Calculated properties

Within r2SCAN+SOC, a neutral Zr vacancy (13-fold site) in MgZr3Pt2PdIn2 in Cm (27-atom cell, from the pure elements) (remark: doubtful: it includes the strain energy of another functional's geometry) is found to have an energy of formation of 2.75 eV.

The (110) surface of MnFe3PtNi3 in P4mm (9.2 Å film) was studied in HSE06, where its calculated E_gap equals 0.00 eV.

The (001) surface of LaAgZn2 in Pnma (5.1 Å film) was studied in PET-OMAD-S (machine-learned potential), where its surface energy γ equals 0.88 J/m2.

Within PET-OMAD-S (machine-learned potential), CsCdAs in P4/nmm is found to have a Voigt–Reuss–Hill shear modulus of 13.31 GPa, an isotropic Young's modulus in the Voigt–Reuss–Hill (VRH) scheme of 32.70 GPa, a C11 of 49.94 GPa, a C12 of 7.82 GPa, a C13 of 11.73 GPa and a C33 of 25.12 GPa.

Within EV93, a (1 1 0)-oriented surface of Ti4TaAl5 in P4/mmm (7.9 Å film) is found to have an average DOS within approximately ±0.2 eV of the Fermi level of 0.949 states/eV per atom.

CoNi2Cu3Al6 in Cmmm was studied in PBEsol+DMFT, where its largest long-lived d-shell local moment in the paramagnetic state equals 0.290 Bohr magnetons and its largest instantaneous d-shell magnetic moment equals 1.337 Bohr magnetons.

Within HSEsol, Ru-site Cu (CuRu) in W2RuNi in P4/mmm (1 in 8) is found to have an average DOS within approximately ±0.4 eV of the Fermi level of 0.433 states/eV per atom.

A neutral missing Cu atom (VCu) (16-fold site) in UCu5 in F-43m (24-atom cell, U-rich) was studied in PBEsol, where its energy of formation equals 1.26 eV.